amorphous In-Ga-Zn oxide (In:Ga:Zn = 2:3:1), O atom (bonded to 2 In and 1 Ga; 2.40 Å from the defect) at an O vacancy holding two H (charge 0; as two H on metals; the missing O was bonded to 2 In and 2 Ga; nearest metals Ga at 2.2 Å, In at 2.3 Å, In at 2.4 Å, Ga at 2.5 Å and In at 3.4 Å) by DFT-r2SCAN (remark: such values missed their lab check; a learned potential made the glass) -> C_Q (e²qQ/h) of ¹⁷O 5.78 MHz, quadrupolar asymmetry 0.20
In2O3 (amorphous), O atom (bonded to 3 In; 3.30 Å from the defect) at an O vacancy (charge 0; the missing O was bonded to 4 In; nearest metals In at 1.9 Å, In at 2.0 Å, In at 2.4 Å, In at 2.5 Å and In at 3.6 Å) by DFT-r2SCAN (remark: such values missed their lab check; a learned potential made the glass; it may ionize in a larger cell) -> C_Q (e²qQ/h) of ¹⁷O 5.84 MHz, quadrupolar asymmetry 0.30
a-InGaZnO (In:Ga:Zn = 1:3:6), O atom (bonded to 2 Ga and 1 Zn; 2.88 Å from the defect) at an O vacancy holding one H (charge -1; as H on metal; the missing O was bonded to 1 In, 1 Ga and 2 Zn; nearest metals Zn at 1.6 Å, Zn at 1.8 Å, Ga at 2.2 Å, In at 2.3 Å and Zn at 2.6 Å) by HSE06 on r2SCAN geometries (remark: such values missed their lab check; a learned potential made the glass; it may ionize in a larger cell; metals trap two of the electrons, and in HSE06 such forms are almost never as stable as charge +1) -> C_Q (e²qQ/h) of ¹⁷O 4.92 MHz
amorphous In-Zn oxide (In:Zn = 1:2), O atom (bonded to 4 In at 2.08 to 2.35 Å), defect-free, quenched sample 5 by HSE06 on r2SCAN geometries (remark: such values missed their lab check; a learned potential made the glass) -> C_Q (e²qQ/h) of ¹⁷O -2.45 MHz
amorphous In-Ga-Zn oxide (In:Ga:Zn = 5:1:6), O atom (bonded to 2 In and 2 Zn; 3.37 Å from the defect) at an O vacancy (charge +2; the missing O was bonded to 1 In and 2 Zn; nearest metals In at 2.2 Å, Zn at 2.7 Å, Zn at 2.8 Å, Zn at 2.8 Å and Zn at 3.0 Å) by DFT-r2SCAN (remark: such values missed their lab check; a learned potential made the glass; includes a lasting rearrangement of the glass) -> C_Q (e²qQ/h) of ¹⁷O 1.75 MHz, quadrupolar asymmetry 0.32
amorphous In-Ga mixed oxide with a molar In-to-Ga ratio of 1:1, O atom (bonded to 2 In and 1 Ga; 3.01 Å from the defect) at an O vacancy holding one H (charge +1; as H on metal; the missing O was bonded to 3 Ga; nearest metals Ga at 1.7 Å, Ga at 2.0 Å, Ga at 2.3 Å, Ga at 3.3 Å and In at 3.5 Å) by HSE06 on r2SCAN geometries (remark: such values missed their lab check; a learned potential made the glass) -> C_Q (e²qQ/h) of ¹⁷O 4.63 MHz
a-InGaZnO (In:Ga:Zn = 2:1:2), O atom (bonded to 2 In and 1 Ga; 3.32 Å from the defect) at an O vacancy holding one H (charge +1; as H on metal; the missing O was bonded to 2 Ga and 1 Zn; nearest metals Ga at 1.7 Å, Zn at 2.1 Å, Ga at 2.8 Å, Zn at 2.9 Å and In at 3.4 Å) by LAK on r2SCAN geometries (remark: such values missed their lab check; a learned potential made the glass; includes a lasting rearrangement of the glass) -> C_Q (e²qQ/h) of ¹⁷O 6.15 MHz
amorphous In-Zn oxide (In:Zn = 2:1), O atom (bonded to 1 In and 3 Zn; to 2 In and 2 Zn without the defect; 2.82 Å from the defect) at an O vacancy (charge 0; the missing O was bonded to 1 In and 2 Zn; nearest metals Zn at 1.7 Å, In at 1.8 Å, Zn at 2.4 Å, In at 3.5 Å and In at 3.5 Å) by DFT-r2SCAN (remark: such values missed their lab check; a learned potential made the glass; includes a lasting rearrangement of the glass) -> C_Q (e²qQ/h) of ¹⁷O 3.40 MHz, quadrupolar asymmetry 0.87